Task: estimate the DFT (PBEsol) result for La2SbSe (Imma).
Answer: mean density of states in a window of roughly ±0.4 eV centred on EF 0.435 states/eV per atom and total-energy difference E − E(ordered P4/mmm) -8.823 meV per atom

Q: What does MACE-MPA-0 (machine-learned potential) give for Ni4InSn2Sb (#139)?
A: The minimum optical phonon frequency ω_min at the Γ point (imaginary modes negative) is -99.48 cm⁻¹.

Q: What does DFT (PBEsol) give for Ti3Au2In (#123)?
A: The mean atomic volume is 17.0 Å³/atom.

Task: estimate the HSE06+D3(BJ) result for C20H20F6O4PS12 (#2) (uniaxial [010] strain of -1.5%).
Answer: computed E_gap 0.00 eV

Task: estimate the rev-vdW-DF2 result for arsenic pentaselenide (#12).
Answer: ρ_calc 5.138 g/cm3, avg. NN distance rNN 2.504 Å, lattice parameter along the a axis 12.89 Å, b lattice parameter 3.690 Å, unit-cell edge length c 8.172 Å and lattice parameter β (conventional cell) 115.1 degrees
Measurements on As2Se5 (amorphous, glass) find a density of 4.53 g/cm³.

Task: estimate the r2SCAN meta-GGA result for BeAg2SnSe4 (#82).
Answer: E_f -0.45 eV/atom

Q: What does TASK give for Nb3Al2Mo4 (#164)?
A: The mean density of states in a window of roughly ±0.2 eV centred on EF is 0.545 states/eV per atom.

Task: estimate the r2SCAN meta-GGA result for RaNiCl6 (R-3m) (remark: doubtful: the gap is so narrow that the bands may be inverted).
Answer: hole effective mass (harmonic mean over directions) 1.529 m_e

Task: estimate the SevenNet-l3i5 (machine-learned potential) result for Zn5HgSe3Te3 (P3m1).
Answer: mean atomic volume 27.8 Å³/atom

Task: estimate the EAM (force field) result for Ni6PtPd (#225).
Answer: minimum optical phonon frequency ω_min at the Γ point (imaginary modes negative) 81.16 cm⁻¹

Q: What does HSE06 hybrid DFT give for tristrontium dibismuthide (#164) (remark: doubtful: it includes the strain energy of another functional's geometry)?
A: The E_f is -1.03 eV/atom.

Q: What does r2SCAN meta-GGA give for Zr3TiO8 (#215)?
A: The mean atomic volume is 10.9 Å³/atom.